SG4 run on Ba3Bi4O12 (space group Im-3), neutral O vacancy (V_O), 38 atoms/cell finished: near-Fermi-level density of states (DOS, window half-width ≈ 0.4 eV) = 0.092 states/eV per atom
LAK run on Y2NbVO8 (space group I-4m2) finished: average electron effective mass = 1.40 m_0
r2SCAN+rVV10 run on Zn3GaO4 (space group I-42m), Al atom occupying a Ga lattice site (Al_Ga), site fraction 1/4 finished: near-Fermi-level density of states (DOS, window half-width ≈ 0.4 eV) = 0.100 states/eV per atom
DFT-PBEsol run on YHfP2, film, in (11-20) orientation,, ~8 Å thick, indexed on the ordered crystal's axes, outermost Y replaced by Dy finished: E_vac − EF = 3.79 eV
MACE-MPA-0 (machine-learned potential) run on OsTlO3 (space group R-3), neutral Tl antisite on the Os site (Tl_Os), 40 atoms per supercell, pure elements as reference finished: defect formation energy = 0.52 eV
PET-OMat-S (machine-learned potential) run on Zr2Ti2CN3 (space group R3m), (11-20) surface, 4.7 Å film finished: surface energy = 2.77 J m-2
PET-OMat-S (machine-learned potential) run on Mg6AgGa (space group Fmmm) finished: volume = 21.0 Å^3/atom
DFT (LDA) run on CaPS3, neutral S antisite on the P site (S_P) in a sheet, 40 atoms/cell finished: net spin magnetisation per cell = 1 μ_B, highest spin moment of any atom = 0.227 μ_B
DFT-PBEsol run on ordered Mg0.5Zn0.5S (space group P-4m2), Ga atom occupying a Mg lattice site (Ga_Mg), site fraction 1/8 finished: net spin magnetisation per cell = 0.926 μ_B, highest spin moment of any atom = 0.225 μ_B
DFT-PBEsol run on YPtPdIn, film, in (110) orientation,, ~12 Å thick, outermost In replaced by Al finished: average distance from each atom to its closest neighbor = 2.732 Å, distance between the outermost atomic planes = 9.737 Å, distance from a substituted site to the nearest host atom in the film = 2.585 Å
mBEEF run on SrHOI(110) (space group Pnma), 9.2 Å thick finished: calculated lowest direct bandgap = 4.145 eV
DFT-PBEsol run on PdAuO2 (space group P6_3/mmc), neutral Au antisite on the Pd site (Au_Pd), 32 atoms/cell finished: near-Fermi-level density of states (DOS, window half-width ≈ 0.4 eV) = 0.583 states/eV per atom
DFT-PBEsol run on Cs2HgClBr3(100) (space group Immm), 5.4 Å thick finished: ionization potential (IP) = 5.59 eV
DFT-r2SCAN run on IrCo2Cu2Al5(010) (space group C2/m), 4.0 Å thick finished: calculated Eg = 0.00 eV
BEEF-vdW run on MoSi2-type Ti2Pd (space group I4/mmm) finished: near-Fermi-level density of states (DOS, window half-width ≈ 0.4 eV) = 0.833 states/eV per atom
r2SCAN+SOC run on BaCaZn (space group I4mm), (110) surface, 13.6 Å film finished: E_vac − EF = 2.58 eV
DFT-r2SCAN run on CuAl5 (space group P-3m1), Au atom occupying a Cu lattice site (Au_Cu), site fraction 1/4 finished: substitutional energy = -0.40 eV
r2SCAN+rVV10 run on Co3Se4O10Cl2 (space group C2/m), neutral H at an interstitial site (H_i), 38 atoms per supercell, pure elements as reference (remark: doubtful: it includes the strain energy of another functional's geometry) finished: defect formation energy = 0.10 eV
SCAN run on In2SiS2Se (space group P-1), two-dimensional crystal, 1-layer slab finished: ionization potential (IP) = 5.30 eV
DFT-r2SCAN run on La2MnPt3As4 (space group P-4m2) (remark: not the ground state) finished: length of lattice vector a = 4.448 Å, c-axis length = 10.06 Å
DFT-r2SCAN run on HfCo4Ag (space group F-43m), Cu substituting for Ag, 1 in 4 finished: near-Fermi-level density of states (DOS, window half-width ≈ 0.4 eV) = 0.920 states/eV per atom, spin polarization ratio near the Fermi energy = -56.01 %, net spin magnetisation per cell = 23.52 μ_B, highest spin moment of any atom = 1.773 μ_B
DFT-HSE06 run on AuAg4 (space group I4/mmm), (101) surface, 8.5 Å film (remark: doubtful) finished: E_vac − EF = 4.17 eV
DFT-HSE06 run on Ca4In3 (space group R-3), neutral Ca vacancy (V_Ca) (next to 2 Ca and 6 In), In-rich case, periodic cell with 28 atoms (remark: doubtful: it includes the strain energy of another functional's geometry) finished: defect formation energy = -0.31 eV
DFT-r2SCAN run on Y2ScInN4 (space group C2/m), Sn substituting for In, 1 in 4 finished: length of lattice vector a = 21.97 Å, unit-cell edge length b = 3.356 Å, c-axis length = 5.791 Å, mean dopant–neighbour distance over the 6 closest atoms = 2.313 Å, relative change in volume per atom = -0.471 %
DFT-HSE06 run on PtPdSi (space group P4/nmm), In atom occupying a Si lattice site (In_Si), site fraction 1/8 finished: substitutional energy = 0.45 eV
DFT-HSE06 run on SrW2O6 (space group C2/m) finished: formation energy per atom = -2.38 eV/atom
SevenNet-l3i5 (machine-learned potential) run on Ga7PAs2Sb4 (space group Imm2), neutral Sb vacancy (V_Sb) (site 1 of 4), 28 atoms per supercell, pure elements as reference finished: defect formation energy = 2.04 eV
PBEsol+SOC run on Fe3CoNi12 (space group P4/mmm) finished: near-Fermi-level density of states (DOS, window half-width ≈ 0.4 eV) = 1.053 states/eV per atom, highest spin moment of any atom = 2.849 μ_B, largest absolute orbital contribution to an atom's magnetic moment = 0.110 μ_B
GW (G0W0 from r2SCAN) run on angelellite (Fe4As2O11), Mn atom occupying a Fe lattice site (Mn_Fe) (site 2 of 2), site fraction 1/8 (remark: not the ground state) finished: calculated maximum gap around the Fermi energy = 2.524 eV, calculated energy gap between occupied and unoccupied states = 2.524 eV
DFT-r2SCAN run on K2PtAs2 (space group C2/c), neutral interstitial As (As_i), 30 atoms/cell finished: net spin magnetisation per cell = 1 μ_B, highest spin moment of any atom = 0.151 μ_B
PET-OMat-S (machine-learned potential) run on Fe3CoNi6 (space group P2_1/m) finished: volume = 11.0 Å^3/atom
DFT-r2SCAN run on C15 Mg2Th finished: length of lattice vector a = 8.552 Å [experiment: a = 8.553 Å (MgCu2 type)]